DFT results

[rev-vdW-DF2//r2SCAN+rVV10] amorphous SiO2 surface with an OH density of 4.1 nm⁻², reaction O-H* + Ru(EtCp)2 → O-Ru(EtCp)* + EtCpH (Ru(EtCp)2 = bis(ethylcyclopentadienyl)ruthenium) at a full inhibitor layer of butyl(dimethylamino)dimethylsilane (bound by SiMe2(nBu)(NMe2) + H* → SiC6H15* + C2H7N; 2.1 per nm²), less one molecule per cell,, 1.45 nm² cell (remark: not checked against measurements; one patch of a glass that a learned potential made; the separated products may be too high; the slab has a lower form): reaction energy between isolated reactants and isolated products = 1.81 eV
[RPBE//rev-vdW-DF2] reaction Hf(N(CH3)2)2N* → Hf(N(CH3)2)2* + N* on Hf/N-terminated HfN(100) (remark: this method puts whole depositions too far uphill; the program warned about an electronic state): reaction energy for separately adsorbed reactants and products = 2.49 eV
[r2SCAN+rVV10] bare Ru(0001), reaction HfCp2Cl2 → Hf(C5H5)2Cl* + Cl* (HfCp2Cl2 = dichlorobis(cyclopentadienyl)hafnium) at a full inhibitor layer of acetylacetone (enol) (bound by Hacac → C5H7O2* + ½ H2; 2.5 per nm²), 1.57 nm² cell (remark: not checked against measurements; other bonds change too; the inhibitors move aside, over an unknown barrier): E(adsorbed products) − E(separated reactants) = -0.51 eV
[optB88-vdW//rev-vdW-DF2] Mo(CH3C(O)CHC(CH2)O)(acac) dissociation to Mo(acac) + CH3C(O)CHC(CH2)O (all species adsorbed on Mo(321)), acac: acetylacetonate (remark: this method puts whole depositions too far uphill): reaction energy for separately adsorbed reactants and products = -0.55 eV
[rev-vdW-DF2] the reaction SiF3* → SiF2* + F* on Si-terminated Mo3Si(110) (remark: not checked against measurements): reaction energy for separately adsorbed reactants and products = 0.35 eV
[rev-vdW-DF2] reaction Rh(EtCp)(chd)* → Rh(EtCp)* + chd* on Rh(111), chd: 1,3-cyclohexadiene (remark: this method puts whole depositions too far uphill): reaction energy for separately adsorbed reactants and products = -2.10 eV
[rev-vdW-DF2 on r2SCAN+rVV10 geometries] amorphous SiN:H containing 20 at.% hydrogen (modeled as Si44N62H26), reaction Si-N + HBr → Si-Br + H-N of one molecule with one Si-N bond, lowest found in a search over such bonds (remark: the same calculation in r2SCAN+rVV10 missed its lab check on reaction energies; the glass is a bond-switching model; includes a lasting rearrangement of the glass): energy change on reaction, starting from the free gas and the gas-free glass (negative when favoured) = -1.03 eV
[optB88-vdW//r2SCAN+rVV10] amorphous HfO2 surface with an OH density of 6.7 nm⁻², reaction O-H* + HfCp2Me2 → O-Hf(C5H5)Me2* + CpH (HfCp2Me2 = bis(cyclopentadienyl)dimethylhafnium) at a full inhibitor layer of butanethiol (bound by BuSH + OH* → C4H9S* + H2O; 3.3 per nm²), 1.19 nm² cell (remark: not checked against measurements; a surface atom is drawn up, over an unknown barrier; one patch of a glass that a learned potential made): E(adsorbed products) − E(separated reactants) = 0.79 eV
[rev-vdW-DF2] splitting of surface-bound MoO(OH) into surface-bound Mo(OH) and one oxygen adatom on the (001) face of beta-Mo2N terminated by molybdenum and nitrogen (remark: this method puts whole depositions too far uphill): reaction energy for separately adsorbed reactants and products = 1.43 eV
[RPBE//r2SCAN+rVV10] otherwise Cl-covered Si(001)-2×1 with rebonded SB steps, reaction H* + H* → H2(g) (recombinative desorption) at two neighbouring rebonded atoms at a step's foot (Ge-H and Ge-H), 4.73 nm² cell (remark: not checked against measurements; a state with two lone dangling bonds may have a lower, spin-polarized form): E_rxn to fully separated products = 1.36 eV, pre-desorption reaction energy (to adsorbed products) = 1.38 eV, desorption energy E_des (gaseous product) = -0.02 eV
[rev-vdW-DF2//r2SCAN+rVV10] clean W(110), reaction [C6H5N]H* + Mo(NtBu)2(NMe2)2 → [C6H5N]Mo(NtBu)2(NMe2)* + HNMe2 (Mo(NtBu)2(NMe2)2 = bis(tert-butylimido)bis(dimethylamido)molybdenum) at a full inhibitor layer of aniline (bound by aniline → C6H6N* + ½ H2; 2.0 per nm²), 1.48 nm² cell (remark: not checked against measurements): E(adsorbed products) − E(separated reactants) = -0.91 eV, reaction energy between isolated reactants and isolated products = -0.99 eV
[optB88-vdW//rev-vdW-DF2] Al(C2H5)(ad) + H(ad) → Al(ad) + C2H6(ad) on Al/Sc-terminated Al3Sc(111) (remark: this method puts whole depositions too far uphill): reaction energy for separately adsorbed reactants and products = 0.13 eV
[optB88-vdW//r2SCAN+rVV10] amorphous Al2O3 surface with an OH density of 7.2 nm⁻², reaction MoOF4 → MoOF3* + F* at a full inhibitor layer of (dimethylamino)trimethylsilane (bound by SiMe3(NMe2) + H* → SiC3H9* + C2H7N; 2.7 per nm²), 1.11 nm² cell (remark: not checked against measurements; one patch of a glass that a learned potential made; the slab has a lower form): E(adsorbed products) − E(separated reactants) = -0.24 eV
[optB88-vdW//rev-vdW-DF2] reaction Ta(CH3)3Cl2* + AlI3* → Ta(CH3)3Cl* + AlClI3* on the Al-terminated Al3Ta(110) surface (remark: this method puts whole depositions too far uphill; an adsorbed state has a lower form, perhaps behind a barrier; a bond is so stretched that an adsorbate may be little more than its pieces): reaction energy for separately adsorbed reactants and products = -1.08 eV
[r2SCAN on r2SCAN+rVV10 geometries] a-CaMgSi2O6, reaction Si-O + H2O → Si-OH + H-O of one molecule with one Si-O bond, at one 1.91 Å bond picked for a low product, with the attacked Si bonded to 5 O, and the leaving O to 2 Si and 1 Mg at angles of 93° and 138° to the bond (remark: the same calculation in r2SCAN+rVV10 missed its lab check on reaction energies; a learned potential made the glass; other bonds change too; the search is unsure in glasses with a metal): energy change on reaction, starting from the free gas and the gas-free glass (negative when favoured) = -0.84 eV
[RPBE//rev-vdW-DF2] *BH2OCH(CH2N(CH3)2)(CH3) → *dmap + *BH2 step on copper (111), dmap: 1-dimethylamino-2-propoxide (remark: not checked against measurements): reaction energy for separately adsorbed reactants and products = 0.98 eV
[RPBE//rev-vdW-DF2] the reaction CHNH2* → NH2* + CH* on Si-terminated NiSi2(111) (remark: not checked against measurements): reaction energy for separately adsorbed reactants and products = -0.37 eV
[r2SCAN+rVV10//rev-vdW-DF2] Ir(acac)3* decomposition to Ir(acac)2* and acac* over Ir(211), acac: acetylacetonate (remark: this method puts whole depositions too far uphill): reaction energy for separately adsorbed reactants and products = -3.73 eV
[HSE06-D3(BJ)//r2SCAN+rVV10] fluorinated (-111) facet of m-ZrO2 carrying 18.0 F per square nanometre, ligand transfer F* + SiHCl(CH3)2 → Cl* + SiHF(CH3)2, which hands Cl to a top Zr atom (originally bonded to 5 F and 3 O), 1.33 nm² cell (remark: not checked against measurements; the ligand ends on another atom; the starting site has a lower form; the surface is metastable, as it has a lower form): ΔE (separated reactants → separated products) = -0.09 eV